Al2PAs in R3m; HSE06+D3(BJ); computed max. energy gap near E_F 2.063 eV; computed occupied-unoccupied gap 2.063 eV
wurtzite CdTe; DFT-PBE; a 4.676 Å; c-axis lattice parameter 7.666 Å; density ρ 5.492 g cm⁻³; average nearest-neighbor distance 2.866 Å; minimum interatomic distance 2.866 Å [lab value: a = 4.6, c = 7.5 Å (wurtzite), density 5.9 g/cm³ (wurtzite, 300 K)]
ordered W0.5Mo0.5Si2 in C2/m, (100)-oriented surface, thickness t = 11.7 Å; DFT-PBEsol; average nearest-neighbor distance 2.549 Å; slab thickness between the outermost nuclei 10.23 Å; minimum interatomic distance 2.511 Å
yttrium scandium indium nitride YSc4InN6 in Cm, scandium-site hafnium (site 3 of 4), substituted fraction x = 1/8; DFT-r2SCAN (remark: doubtful); substitutional energy 0.12 eV
In6TeSe3S2, Bi substituting for S in a sheet, 1 in 6; r2SCAN+D3(BJ) (remark: doubtful); E_vac − E_CBM 5.70 eV
Co-Pt-Cu compound CoPtCu in P3m1; DFT-PBEsol; N(E) within ~0.4 eV of E_F 0.974 states/eV per atom; near-E_F spin polarization -62.42 %; Hill-averaged shear modulus G_H 96.95 GPa; Young's modulus (Voigt–Reuss–Hill average) 253.9 GPa; C11 406.1 GPa; C12 158.3 GPa
Mo6SbS8 in R-3; GFN1-xTB (tight binding); N(E) within ~0.4 eV of E_F 0.520 states/eV per atom
1T-LiTiS2 in P-3m1, (10-10) surface, 5.9 Å film; DFT-PBE; N(E) within ~0.2 eV of E_F 0.778 states/eV per atom
Mo4Se5S3 in Cm, sheet, 2 layers; DFT-r2SCAN (remark: doubtful); ionisation energy 5.25 eV
Hf-Au-Al compound Hf2AuAl3 in R-3m, neutral hafnium antisite on the aluminum site, supercell size: 24 atoms; DFT-PBE; N(E) within ~0.4 eV of E_F 0.636 states/eV per atom
BaSrTiO4 in I4mm, (100) surface, 9.8 Å film; DFT-r2SCAN; E_vac − E_CBM 1.82 eV
greenockite (CdS), (11-20)-oriented surface, thickness t = 6.3 Å; DFT-PBEsol (remark: doubtful: it includes the strain energy of another functional's geometry); surface energy 0.45 J m⁻²